hexagonal LiZnSb (lithium zinc antimonide) (#186) by LDA => a-axis lattice constant 4.328 Å, unit cell dimension c 7.012 Å, mass density 5.667 g/cm^3, mean nearest-neighbor separation 2.667 Å, shortest interatomic distance d_min 2.632 Å [expt.: a = 4.431, c = 7.157 Å (GaGeLi type, diffractometer), density 5.222 g/cm³ (GaGeLi type)]
monoclinic Nb₂As₃P(100) slab (#12), film 13.8 angstroms in thickness by PBE => mean nearest-neighbor separation 2.625 Å, extent of the slab's atomic coordinates along the surface normal 12.19 Å, shortest interatomic distance d_min 2.522 Å
CsKSBr3I3 (R3m) by r2SCAN (remark: doubtful: it includes the strain energy of another functional's geometry) => E_mix (ref. K₂SBr₃I₃ and Cs₂SBr₃I₃, both R3m) 2.498 meV atom⁻¹
monoclinic Si₂GeN₄(010) slab (#11), film 5.9 angstroms in thickness by PBE => IP 6.17 eV
orthorhombic InGaPAs(100) slab (#31), film 8.3 angstroms in thickness by PW91 => IP 5.21 eV
monoclinic SiGe₅N₈ (#6), neutral silicon-on-germanium antisite defect (Si_Ge) (site 1 of 5), 42-site supercell by PBE => mean outward relaxation of the nearest neighbours around the defect -0.091 Å, largest displacement magnitude among host-lattice atoms 0.101 Å
triclinic SiGe₃N₄O₂ (#1) by PBE => mass density 4.045 g/cm^3, mean nearest-neighbor separation 1.746 Å, a-axis lattice constant 5.106 Å, cell length b 5.476 Å, unit cell dimension c 5.482 Å, mean separation ⟨d⟩ between silicon and its 4 closest neighbors 1.717 Å
tetragonal HfPtBi(110) slab (#107), film 9.7 angstroms in thickness by WC => work function Φ 4.07 eV